Computed values

We ran r2SCAN+rVV10 on a free-standing (0001) film of 12 cation layers cut from layered hexagonal (P63/mmc) AlN (indexed on a 3.3 × 3.3 × 4.1 Å cell, bare) (remark: not checked against measurements) and found that its surface stress along the cell's 3.29 Å edge (positive if tensile) is 4.47 N/m, its surface stress perpendicular to the cell's 3.29 Å edge (positive if tensile) is 4.47 N/m and its magnitude of the shear surface stress along the cell's 3.29 Å edge is 0.00 N/m.